1. Ga₈Te₂Se₅S (P3m1), under uniaxial strain of -0.5% in the [11-20] direction: HSE06@PBE calculated VBM–CBM gap 0.99 eV
2. BeCd3S3Se (R3m): PBEsol formation energy per atom -0.60 eV/atom
3. CsBa₂AsCl₂ (P-6m2), +2.25% [11-20] uniaxial strain, lateral dimensions fixed: GW (G₀W₀@PBE) calculated E_g^dir 1.737 eV
4. Na₅NiSO₂ (P4/mmm), biaxially strained by +2% in the (100) plane, cell otherwise fixed: PBEsol mean nearest-neighbour distance 2.213 Å, min. S–1NN distance 3.043 Å, largest S–ligand distance in the first coordination shell 3.253 Å